First-principles data

| compound | space group | system | functional | remark | result |
|---|---|---|---|---|---|
| single N-for-O substitution in an amorphous InGaZnO₄ model obtained by cooling at 3 K ps⁻¹ | - | O site with bonds to Ga (1.84, 1.86 Å) and In (2.20 Å) before defect formation, ε_F at the CBM, μ = ½E(N₂) and ½E(O₂) | DD-PBE0 | a learned potential made the glass; not checked against measurements, and a related check on crystals missed; a single hole may be bound too weakly; one site in one model | ΔE_f (charge 0) 4.66 eV |
| diamond cubic Si | Fd-3m | Zn on Si's site, charge 0, spin 1, about C3v symmetry, nucleus: Si with 4 Si at 2.36 to 2.37 Å, 5.94 Å from the atom with the most spin, mean of 6 alike | hybrid DFT (HSE06) | the ground state is unsure; sensitive to the k-mesh; the isotropic part lacks core polarization | isotropic hyperfine constant a(²⁹Si) -5.81 MHz; anisotropic part b of the silicon-29 hyperfine interaction (where A∥ = a + 2b) -2.44 MHz |